Simulation summary

HSE06 with spin-orbit coupling run on Bi2O2(TeO3) in Cm finished: linear spin-splitting coefficient at the conduction band minimum (HSE06) = 0.66 eV Å, overall single-axis fraction of the CBM spin texture (HSE06) = 57 %, HSE06+SOC band gap indirectness (E_dir − Eg) = 0.78 eV, HSE06-calculated overall uniaxial share of spin polarisation at the valence band edge = 67 %, HSE06 VBM valley splitting = 0.000 meV, Rashba contribution to the spin texture at the conduction band edge (HSE06) = 86 %